Simulation summary

formula	method	remark	rate per path of hopping in the second easiest direction (25 °C) [s⁻¹]	rate per path of hopping in the second easiest direction (100 °C) [s⁻¹]	rate per path of hopping in the second easiest direction (250 °C) [s⁻¹]	rate per path of hopping in the second easiest direction (400 °C) [s⁻¹]
Ni adatom on clean wz-ZnO(10-10), single-adatom limit	transition-state theory on rev-vdW-DF2 with r2SCAN+rVV10's prefactor	the same calculation in r2SCAN+rVV10 missed its lab check on barriers; the adatom is metastable, as it's lower once it enters or rearranges the surface; assumes that the spin changes freely along the path	1.9e-12	1.6e-07	0.064	82